Q: What does r2SCAN+rVV10 give for the reaction PH2C(CH3)3(g) → PH2* + C(CH3)3* (dissociative adsorption; the two halves go to the two atoms of one dimer) at whichever two nearby dimer atoms give the lowest path (bare Si and bare Si) on clean silicon (001) surface with a 2×1 reconstruction (in-plane supercell area 2.36 nm²) (remark: not checked against measurements)?
A: The E_ads before reaction (negative = bound) is -1.82 eV and the reaction energy from separated reactants to product is -2.82 eV.

Q: What does ωB97M-V//r2SCAN+rVV10 give for the ligand transfer F* + SiCl4 → Cl* + SiFCl3, which hands Cl to a top Al atom (originally bonded to 2 O and 2 F) on fluorinated alpha-Al2O3(0001), 10.2 F/nm² (1.37 nm² slab cell) (remark: not checked against measurements; the starting site has a lower form)?
A: The E_ads before reaction (negative = bound) is -0.40 eV, the energy of the separated products relative to the separated reactants is -0.35 eV, the energy of the adsorbed product state with respect to the separated reactants is -0.89 eV and the desorption energy of the product molecule is 0.54 eV.

Task: estimate the HSE06-D3(BJ)//r2SCAN+rVV10 with a CCSD(T) cluster correction result for the etch step (*NH)(*O)2SiF + CH3F(g) → (*NH)(*O)SiF2 + *OCH3 (CH3F breaking the Si-O back bond; NH in place of one of the site's O neighbours) on α-cristobalite SiO2(101) surface with 4.9 single silanols/nm² (A_cell = 1.63 nm²) (remark: not checked against measurements).
Answer: adsorption energy E_ads before reaction (negative = exothermic) -0.41 eV and product energy relative to the separated reactants 1.06 eV

Q: What does HSE06-D3(BJ)//r2SCAN+rVV10 give for the reaction O-H* + MoO2Cl2 → O-MoO2Cl* + HCl (first ligand exchange) on hydroxylated monoclinic HfO2(001) with 7.6 bridging OH/nm² (in-plane supercell area 1.06 nm²) (remark: not checked against measurements)?
A: The E_ads before reaction (negative = bound) is -2.22 eV, the reaction energy with both reactants and products at infinite separation is -1.46 eV, the pre-desorption reaction energy, from separated reactants to adsorbed products is -1.88 eV and the desorption energy E_des (gaseous product) is 0.42 eV.

Q: What does r2SCAN+rVV10 give for the etch step (*Ge)2(*SiCl)GeCl + HCl(g) → (*Ge)2GeCl2 + *SiHCl (HCl breaking the Ge-Si dimer bond) on (2×1) Si0.5Ge0.5(100) with one chlorine atom chemisorbed on each atom of the surface dimers (scission of the 2.47 Å bond at the Ge center initially coordinated by one Cl (2.16 Å), two Ge (2.44, 2.45 Å) and one Si (2.47 Å), 1.22 nm² cell) (remark: not checked against measurements; one random arrangement of the alloy)?
A: The adsorption energy E_ads before reaction (negative = exothermic) is -0.17 eV and the product energy relative to the separated reactants is 0.08 eV.

Q: What does r2SCAN+rVV10 give for the reaction SiH2Cl2(g) → SiHCl2* + H* (dissociative adsorption) at two neighbouring top atoms (bare C and bare C) on 4H-SiC (000-1) surface with the remaining sites H-covered (in-plane supercell area 0.98 nm²) (remark: not checked against measurements)?
A: The E_ads before reaction (negative = bound) is -0.38 eV and the reaction energy from separated reactants to product is -4.46 eV.

Task: estimate the r2SCAN+rVV10 result for the reaction SiH3Cl(g) → SiH3* + Cl* (dissociative adsorption) at two bonded surface atoms (bare Ge and bare Ge) on Ge(110) with H termination away from the reaction site (in-plane supercell area 1.36 nm²) (remark: not checked against measurements).
Answer: E_ads before reaction (negative = bound) -0.37 eV and reaction energy from separated reactants to product -1.60 eV

Task: estimate the rev-vdW-DF2//r2SCAN+rVV10 result for the ligand transfer Cl* + Al(CH3)3 → CH3* + AlCl(CH3)2, which hands CH3 to a top Mg atom (originally bonded to 5 Cl) on MgCl2 (10-14) (1.56 nm² slab cell) (remark: not checked against measurements).
Answer: E_ads before reaction (negative = bound) -0.93 eV and energy of the separated products relative to the separated reactants 0.85 eV

Q: What does RPBE//r2SCAN+rVV10 give for the reaction H2(g) + Cl* → H* + HCl(g) (exchange with a surface group; the two bonds swap partners) at a surface Si atom on Cl-terminated Si(001)-(2×1) with one subsurface P atom directly below the reaction site (in-plane supercell area 2.36 nm²) (remark: not checked against measurements)?
A: The E_ads before reaction (negative = bound) is 0.01 eV, the reaction energy with both reactants and products at infinite separation is 0.48 eV, the pre-desorption reaction energy, from separated reactants to adsorbed products is 0.50 eV and the desorption energy E_des (gaseous product) is -0.02 eV.

Q: What does HSE06-D3(BJ)//r2SCAN+rVV10 with a CCSD(T) cluster correction give for the etch step (*N)2(*NH)SiCl + HCl(g) → (*N)2SiCl2···*NH2 (HCl adding across the Si-N back bond (to *NH)) on β-Si3N4(0001) with 6.0 × 10¹⁴ Cl/cm² and 6.0 × 10¹⁴ NH/cm² (A_cell = 1.50 nm²) (remark: not checked against measurements)?
A: The adsorption energy E_ads before reaction (negative = exothermic) is -0.16 eV and the product energy relative to the separated reactants is 1.87 eV.

Task: estimate the HSE06-D3(BJ)//r2SCAN+rVV10 result for the reaction O-H* + TiCl4 → O-TiCl3* + HCl (first ligand exchange) on hydroxylated monoclinic ZrO2(-111) with 4.5 bridging OH/nm² (in-plane supercell area 1.33 nm²) (remark: not checked against measurements).
Answer: E_ads before reaction (negative = bound) -3.32 eV, reaction energy with both reactants and products at infinite separation -2.42 eV, pre-desorption reaction energy, from separated reactants to adsorbed products -2.91 eV and desorption energy E_des (gaseous product) 0.48 eV